Computed values

theta-alumina, H atom occupying an O lattice site (HO) (site 2 of 3), 1 out of 36
functional: SevenNet-0 (machine-learned potential)
substitution energy: 5.1 eV

Mg5Cu, (10-10) film, about 9 Å thick ({11-20} on the underlying hexagonal axes), with Zn for the outermost Mg
functional: r²SCAN
work function: 4.2 eV